Computed values

According to r2SCAN molecular dynamics, a recoiling O atom in InGaZnO4 (layered, Ga/Zn-ordered structure, axes b < a < c, bonded to 1 Ga and 3 In, 182-atom cell at 0 K, kicked about 3° off [010], 43° from pointing at a bonded neighbour, on a line that passes 0.2 Å from the O atom 3.3 Å ahead, one trajectory after a recoil of 15.7 eV) (remark: may be off, as a trajectory didn't conserve energy well) has a time of the highest potential energy of 104.4 fs, a distance of the struck atom from its site (at the highest potential energy) of 4.25 Å, a closest Ga-Ga approach in the cell of 2.92 Å, a closest Ga-In approach in the cell of 3.14 Å, a closest Ga-O approach in the cell of 1.74 Å and a closest Ga-Zn approach in the cell of 2.80 Å.